Simulation summary

Sn adatom on Cu(100) by transition-state theory on PBEsol with r2SCAN+rVV10's prefactor (remark: the same calculation in r2SCAN+rVV10 missed its lab check on barriers; the prefactor is assumed, and may be tenfold off) => rate per path of exchange with a surface atom (25 °C) 0.0075 s⁻¹, rate per path of exchange with a surface atom (100 °C) 6.2 s⁻¹, rate per path of exchange with a surface atom (250 °C) 13000 s⁻¹, rate per path of exchange with a surface atom (400 °C) 900000 s⁻¹
single Mo adatom on the Al(111) surface whose outermost layer is one-quarter Ag by transition-state theory on r2SCAN+rVV10 (remark: not checked against measurements; the adatom is metastable, as it's lower once it enters or rearranges the surface; functionals disagree on its spin; the added element's arrangement is assumed; the prefactor is assumed, and may be tenfold off) => rate per path of exchange with a surface atom (25 °C) 0.77 s⁻¹, rate per path of exchange with a surface atom (100 °C) 280 s⁻¹, rate per path of exchange with a surface atom (250 °C) 220000 s⁻¹, rate per path of exchange with a surface atom (400 °C) 9.2e+06 s⁻¹
Fe adatom on W(211) by transition-state theory on r2SCAN+rVV10 with PBEsol's prefactor (remark: this method missed its lab check on barriers; the slab's magnetism may be an artefact; the prefactor is assumed, and may be tenfold off) => rate per path of exchange with a surface atom (25 °C) 5.7e-25 s⁻¹, rate per path of exchange with a surface atom (100 °C) 1.4e-17 s⁻¹, rate per path of exchange with a surface atom (250 °C) 3.5e-09 s⁻¹, rate per path of exchange with a surface atom (400 °C) 0.00016 s⁻¹
isolated Ru adatom on a pseudomorphic Cu monolayer on Pt(111) by transition-state theory on PBEsol with r2SCAN+rVV10's prefactor (remark: not checked against measurements; the adatom is metastable, as it's lower once it enters or rearranges the surface; it's partly embedded in the top layer; functionals disagree on its spin; the added element's arrangement is assumed; the prefactor is assumed, and may be tenfold off; only a scale, as the barrier is under 3 kT) => rate per path of exchange with a surface atom (25 °C) 3.2e+12 s⁻¹, rate per path of exchange with a surface atom (100 °C) 3.3e+12 s⁻¹, rate per path of exchange with a surface atom (250 °C) 3.4e+12 s⁻¹, rate per path of exchange with a surface atom (400 °C) 3.5e+12 s⁻¹
Ag/Ag(110), single adatom by transition-state theory on r2SCAN+rVV10 (remark: this method missed its lab check on barriers; the prefactor is assumed, and may be tenfold off) => rate per path of exchange with a surface atom (25 °C) 1.7e+07 s⁻¹, rate per path of exchange with a surface atom (100 °C) 1.7e+08 s⁻¹, rate per path of exchange with a surface atom (250 °C) 2.4e+09 s⁻¹, rate per path of exchange with a surface atom (400 °C) 1e+10 s⁻¹
a single Hf adatom on Mo(100) by transition-state theory on PBEsol (remark: the same calculation in r2SCAN+rVV10 missed its lab check on barriers; probably depends on the cell's size; the prefactor is assumed, and may be tenfold off) => rate per path of exchange with a surface atom (25 °C) 1.8e-14 s⁻¹, rate per path of exchange with a surface atom (100 °C) 3.1e-09 s⁻¹, rate per path of exchange with a surface atom (250 °C) 0.0030 s⁻¹, rate per path of exchange with a surface atom (400 °C) 6.2 s⁻¹
Pd adatom on Ir(100) by transition-state theory on r2SCAN+rVV10 (remark: this method missed its lab check on barriers; the prefactor is assumed, and may be tenfold off) => rate per path of exchange with a surface atom (25 °C) 4.1e-12 s⁻¹, rate per path of exchange with a surface atom (100 °C) 2.5e-07 s⁻¹, rate per path of exchange with a surface atom (250 °C) 0.073 s⁻¹, rate per path of exchange with a surface atom (400 °C) 78 s⁻¹
a single Ga adatom on Pd(100) by transition-state theory on RPBE with PBEsol's prefactor (remark: the same calculation in r2SCAN+rVV10 missed its lab check on barriers; the slab's magnetism may be an artefact; the prefactor is assumed, and may be tenfold off) => rate per path of exchange with a surface atom (25 °C) 640 s⁻¹, rate per path of exchange with a surface atom (100 °C) 64000 s⁻¹, rate per path of exchange with a surface atom (250 °C) 1.2e+07 s⁻¹, rate per path of exchange with a surface atom (400 °C) 2.2e+08 s⁻¹